Ti<sub>2</sub>HfCN<sub>2</sub> in Immm, #71
functional: LDA
calculated bandgap: 0.00 eV

HfTiSi<sub>2</sub> (hafnium titanium silicide) in P2<sub>1</sub>/m, #11, (110) slab, 15.1 Å thin film
functional: PBE
surface energy: 2.08 J/m^2